Computed values

Compound & System & Functional & Remark & ¹⁷O quadrupolar coupling constant C_Q [MHz] \\
\hline
amorphous InGaZnO4 cooled from the melt at 270 K/ps & O atom (bonded to 3 In and 1 Zn at 2.06 to 2.19 Å), pristine structure from quench run 3 & HSE06 on r2SCAN geometries & such values missed their lab check; a learned potential made the glass & 3.52 \\